Q: What does r2SCAN+rVV10//rev-vdW-DF2 give for the splitting of surface-bound ScBr3 into surface-bound ScBr2 and Br on the Al/Sc-terminated (111) face of Al3Sc already carrying 16.4 adsorbed aluminum atoms per square nanometer (surface cell area 1.16 nm²) (remark: the same calculation in rev-vdW-DF2 missed its lab check on clean surfaces' barriers; the barrier may be too high, as the path starts above the reactants' lowest state)?
A: The ETS relative to the gas-phase reactant is -1.96 eV and the transition-state energy relative to that on the clean surface, both referenced to the gas phase is 0.54 eV.

Q: What does RPBE//rev-vdW-DF2 give for the reaction Ir(C2H4)2(acac)* → Ir(CH3C(O)CC(CH3)O)(C2H4)2* + H* on Ir(111) precovered with 6.2 CH3 per nm² (1.61 nm² cell, acac: acetylacetonate)?
A: The ETS relative to the gas-phase reactant is 4.27 eV.

Task: estimate the rev-vdW-DF2 result for RhF6(ads) → RhF5(ads) + F(ads) on Rh(111) at a H precoverage of 9.9 nm⁻² (surface cell area 1.01 nm²) (remark: this method missed its lab check on clean surfaces' barriers; any barrier to entering the layer is left out).
Answer: ETS relative to the gas-phase reactant -3.25 eV

Q: What does r2SCAN+rVV10//rev-vdW-DF2 give for the reaction Ru(dmbd)(CO)3* → Ru(CO)3* + dmbd* on Ru(10-15) precovered with 11.8 H per nm² (1.69 nm² cell, dmbd: 2,3-dimethylbutadiene) (remark: the same calculation in rev-vdW-DF2 missed its lab check on clean surfaces' barriers; DFT didn't follow the whole path)?
A: The ETS relative to the gas-phase reactant is -2.73 eV.

Task: estimate the r2SCAN+rVV10//rev-vdW-DF2 result for the reaction SiHCl3* → SiCl3* + H* on Si-terminated Mo3Si(110) precovered with 8.9 C per nm² (1.35 nm² cell) (remark: the same calculation in rev-vdW-DF2 missed its lab check on clean surfaces' barriers; the surface itself rearranges; may include a further rebuilding of the surface; any barrier to entering the layer is left out).
Answer: ETS relative to the gas-phase reactant 0.17 eV

Q: What does RPBE//rev-vdW-DF2 give for AlH(CH3)2* dissociation into Al(CH3)2* and H* on Al-terminated RuAl(100) with 16.7 preadsorbed O atoms per nm² (surface cell area 1.07 nm²) (remark: the layer has a lower arrangement that the search missed; the surface itself rearranges; the layer rearranges into a lower form than its reference; only an estimate, as no saddle converged)?
A: The ETS relative to the gas-phase reactant is -1.19 eV.

Task: estimate the RPBE//rev-vdW-DF2 result for the surface reaction CH3CH2I(ad) → CH2CH2I(ad) + H(ad) on ethylbenzene-modified Mo(110) (1.7 molecules nm⁻²) (1.75 nm² cell, PhEt: ethylbenzene) (remark: the layer rearranges into a higher form than its reference, and a lower one may exist; the search may have missed a lower arrangement of the layer; any barrier to entering the layer is left out; the saddle is mainly another motion than the bond's breaking; a reactant or product has no intact minimum; further bonds break past the saddle).
Answer: ETS relative to the gas-phase reactant 0.39 eV

Task: estimate the r2SCAN+rVV10//rev-vdW-DF2 result for the reaction SiH3N(CH3)2* → SiH2N(CH3)2* + H* on Si-terminated PtSi(011) (axes b < a < c) precovered with 3.8 N(CH3)2 per nm² (1.58 nm² cell) (remark: the same calculation in rev-vdW-DF2 missed its lab check on clean surfaces' barriers; any barrier to entering the layer is left out).
Answer: ETS relative to the gas-phase reactant -0.46 eV

Q: What does r2SCAN+rVV10//rev-vdW-DF2 give for bond scission in adsorbed SiBrI3 yielding SiI3* + Br* on the Si/Ti-terminated (131) plane of the C54 polymorph of TiSi2 (Miller indices for a < b < c) (remark: the same calculation in rev-vdW-DF2 missed its lab check; it probably has a faster way to split; only an estimate, as no saddle converged; a reactant or product has no intact minimum)?
A: The ETS relative to the gas-phase reactant is -2.70 eV.

Task: estimate the r2SCAN+rVV10//rev-vdW-DF2 result for the reaction Ni(CH2CHCH2)(Cp)* → Ni(CH2CCH2)(Cp)* + H* on Ni-terminated δ-Ni2Si(100) (axes b < a < c) precovered with 7.6 H per nm² (1.05 nm² cell) (remark: the same calculation in rev-vdW-DF2 missed its lab check on clean surfaces' barriers; the surface itself rearranges; the layer rearranges into a higher form than its reference, and a lower one may exist; only an estimate, as no saddle converged).
Answer: ETS relative to the gas-phase reactant -1.24 eV

Task: estimate the RPBE//rev-vdW-DF2 result for the reaction CoCp(CO)2* → Co(CO)2* + (Cp)* on Si-terminated CoSi2(111) precovered with 6.1 I per nm² (surface cell area 1.49 nm²) (remark: the layer rearranges into a higher form than its reference, and a lower one may exist; the search may have missed a lower arrangement of the layer; a lower path may have been missed; only an estimate, as no saddle converged; DFT didn't follow the whole path).
Answer: ETS relative to the gas-phase reactant 3.78 eV

Task: estimate the rev-vdW-DF2 result for the reaction HCl* → Cl* + H* on Si-terminated TaSi2(10-12) precovered with 5.2 Cl per nm² (1.53 nm² cell) (remark: this method missed its lab check on clean surfaces' barriers; any barrier to entering the layer is left out).
Answer: ETS relative to the gas-phase reactant -0.03 eV

Q: What does rev-vdW-DF2 give for the reaction AlH(CH3)2* → AlH(CH3)* + CH3* on Al/Ni-terminated NiAl(110) precovered with 3.0 (EtCp) per nm² (1.64 nm² cell) (remark: this method missed its lab check on clean surfaces' barriers; the saddle has no imaginary mode on a rigid slab; any barrier to entering the layer is left out)?
A: The ETS relative to the gas-phase reactant is -0.74 eV.

Task: estimate the rev-vdW-DF2 result for the reaction SiH3Cl* → SiH2Cl* + H* on Si-terminated tetragonal MoSi2(112) precovered with 4.0 PF3 per nm² (1.24 nm² cell) (remark: this method missed its lab check on clean surfaces' barriers; the layer has a lower arrangement that the search missed; the search may have missed a lower arrangement of the layer).
Answer: ETS relative to the gas-phase reactant 0.08 eV and transition-state energy relative to that on the clean surface, both referenced to the gas phase 0.09 eV

Task: estimate the optB88-vdW//rev-vdW-DF2 result for the reaction Ni(iPr-amd)2* → Ni(iPr-amd)* + iPr-amd* on Ni/Si-terminated NiSi(111) precovered with 2.6 Si per nm² (1.54 nm² cell, iPr-amd: N,N'-diisopropylacetamidinate) (remark: the same calculation in rev-vdW-DF2 missed its lab check on clean surfaces' barriers; the path may rise further; only an estimate, as no saddle converged).
Answer: ETS relative to the gas-phase reactant -2.02 eV

Task: estimate the RPBE//rev-vdW-DF2 result for dissociation of Al(Me-amd)I2* into AlI2* and Me-amd* on Ni2Al3(10-11) with Al termination (Me-amd: N,N'-dimethylacetamidinate) (remark: only an estimate, as no saddle converged).
Answer: ETS relative to the gas-phase reactant 0.51 eV

Q: What does RPBE//rev-vdW-DF2 give for the reaction Al(C2H5)3* → Al(C2H5)2* + C2H5* on Al-terminated θ-CuAl2(001) precovered with 2.2 Me-amd per nm² (1.83 nm² cell, Me-amd: N,N'-dimethylacetamidinate) (remark: the layer has a lower arrangement that the search missed; the barrier may be too high, as the path starts above the reactants' lowest state; the saddle has no imaginary mode on a rigid slab; the layer rearranges into a higher form than its reference, and a lower one may exist)?
A: The ETS relative to the gas-phase reactant is 2.34 eV.

Task: estimate the rev-vdW-DF2 result for Si2Cl6* dissociation into SiCl2SiCl3* and Cl* on Si-terminated NbSi2(10-12) with 5.2 preadsorbed Br atoms per nm² (surface cell area 1.53 nm²) (remark: this method missed its lab check on clean surfaces' barriers; DFT didn't follow the whole path).
Answer: ETS relative to the gas-phase reactant 0.39 eV